DFT results

r2SCAN predicts that Al₂₄SnGe₄TcO₄₈ [P2, No. 3] has a shear modulus of 104 GPa and a Young's modulus of 263 GPa.
r²SCAN+rVV10 predicts that the (02-21) surface of Cs2Cu3Au3S4 [P-3m1] has a surface energy of 0.63 J/m².
G₀W₀@r²SCAN predicts that AgKS [P4/nmm, No. 129] has a calculated band gap by G0W0 of 2.00 eV.
r2SCAN gives Ti₈N₅ [P4̄m2, No. 115] a bulk modulus of 220 GPa.
r²SCAN+rVV10 gives Sn₂Rb₂O₃ [I2₁3, No. 199] a bulk modulus of 28 GPa.
r2SCAN gives Hg₂Ag₂SiTeS₄ [P2₁, No. 4] a density of 6.08 g/cm³, an energy above competing phases of 35 meV/atom and a cohesive energy of 2.88 eV/atom.
r2SCAN gives ZnGeB₂O₆ [R3̄, No. 148] a bulk modulus of 186 GPa.
r2SCAN predicts that PdBa₃Ge₂ [Cmcm, No. 63] has an energy of formation of -0.67 eV per atom.